Simulation summary

Formula & System & Method & Remark & Smallest-magnitude principal value of the ¹¹B hyperfine tensor [MHz] & Boron-11 HFC principal value (second largest in magnitude) [MHz] & Largest-magnitude principal value of A(¹¹B) [MHz] & Core spin-polarisation contribution to the ¹¹B Fermi contact term [MHz] \\
\hline
hexagonal boron nitride & $\mathrm{V_{B}}$ center, at the measured lattice, charge 0, spin 1/2, about C2v symmetry, nucleus: B with 3 N at 1.41 to 1.46 Å, 2.96 Å from the atom with the most spin, mean of 2 alike & HSE06 & may be spin-contaminated; in a test radical the isotropic part was over 25% off the all-electron value & -4.54 & 13.8 & 14.9 & -0.57 \\